C2H9N4Te4P (No. 9); HISS; computed minimum direct band gap 1.925 eV; directionally averaged hole effective mass (harmonic mean) 0.887 m_e